First-principles data

TaTcIrAl (F-43m), Nb substituting for Ta, 12.5% Nb by hybrid DFT (HSE06) → density of states within about 0.4 eV of the Fermi energy 0.016 states/eV per atom
ZrTaNb₂ (P4/mmm) by DFT (LDA) → incompressibility 159 GPa
LaPt₃Sn (P4mm), neutral Laᵢ defect, pure-element reservoirs, 30-atom supercell by hybrid DFT (HSE06) (remark: doubtful: it includes the strain energy of another functional's geometry) → formation enthalpy -0.71 eV
MgLa3Al2 (P-3m1), (10-10) surface, 9.3 Å film by DFT-PBEsol → vacuum work function 3.40 eV
AuAsO₃ (C2/m) by HISS → calculated largest eigenvalue gap in the neighborhood of the Fermi level 0.895 eV, calculated E_LUMO − E_HOMO 0.895 eV
hexagonal-diamond Ge (P63/mmc), Co substituting for Ge, 1 in 48 by hybrid DFT (HSE06) → calculated E_LUMO − E_HOMO 0.000 eV
Ga₂Se₂Te (I4₁md), Sb_Se defect, 1 of 12 replaced by hybrid DFT (HSE06) → calculated largest eigenvalue gap in the neighborhood of the Fermi level 1.531 eV, calculated E_LUMO − E_HOMO 0.000 eV
Tl₂Pb₂Se₃ (C2/m), (110) slab, slab thickness = 12.4 Å by hybrid DFT (HSE06) → E_vac − E_CBM 3.27 eV